1. rhombohedral Y$_2$Ga$_2$AlSb$_5$ in R3m, rhombohedral: HSE06 (remark: without LO-TO splitting) highest-frequency Γ mode without LO–TO splitting 314 cm^-1
2. trigonal B$_4$P$_3$Sb in P3m1, trigonal, +1% uniaxial strain along [1-100]: GGA-PBEsol (remark: without LO-TO splitting) highest-frequency Γ mode without LO–TO splitting 787 cm^-1